DFT results

At the HSE06 level, NdZnAsO in P4/nmm shows an undoped Seebeck coefficient at 900 K in the density-of-states scattering model of -758 μV/K.
At the HSE06 + spin-orbit coupling level, NbRhGe in F-43m shows an undoped Seebeck coefficient at 900 K in the density-of-states scattering model of -716 μV/K.